Computed values

orthorhombic Cu4 Si4 Zr3 (Immm, #71); r2SCAN; plasma energy in r2SCAN: 3.46 eV; resistivity at 300 K of a square wire 8 nm wide in r2SCAN: 50.9 μΩ cm; phonon-limited resistivity at 77 K by Ziman's formula in r2SCAN: 7.26 μΩ cm; Drude lifetime of the electrons at 300 K in r2SCAN: 8.9 fs; rise of the phonon-limited resistivity with temperature at 300 K in r2SCAN: 0.370 % per K; ratio of the highest to the lowest resistivity by direction: 1.64
SrAg2In3 (C2/m); r2SCAN; plasma energy in r2SCAN: 4.30 eV; resistivity at 300 K of a square wire 8 nm wide in r2SCAN: 30.7 μΩ cm; phonon-limited resistivity at 77 K by Ziman's formula in r2SCAN: 5.86 μΩ cm; Drude lifetime of the electrons at 300 K: 10.0 fs; rise of the phonon-limited resistivity with temperature at 300 K in r2SCAN: 0.341 % per K; ratio of the highest to the lowest resistivity by direction in r2SCAN: 3.11
monoclinic Cd2 In5 Mg5 (C2/m, #12); r2SCAN; plasma energy in r2SCAN: 6.86 eV; resistivity at 300 K of a square wire 8 nm wide in r2SCAN: 25.3 μΩ cm; phonon-limited resistivity at 77 K by Ziman's formula in r2SCAN: 2.95 μΩ cm; Drude lifetime of the electrons at 300 K in r2SCAN: 7.4 fs; rise of the phonon-limited resistivity with temperature at 300 K in r2SCAN: 0.345 % per K; ratio of the highest to the lowest resistivity by direction: 1.28
Ti2ReB2 (P4/mbm); r2SCAN; plasma energy in r2SCAN: 3.95 eV; resistivity at 300 K of a square wire 8 nm wide in r2SCAN: 18.5 μΩ cm; phonon-limited resistivity at 77 K by Ziman's formula in r2SCAN: 0.57 μΩ cm; Drude lifetime of the electrons at 300 K in r2SCAN: 27.5 fs; rise of the phonon-limited resistivity with temperature at 300 K in r2SCAN: 0.469 % per K; ratio of the highest to the lowest resistivity by direction: 2.96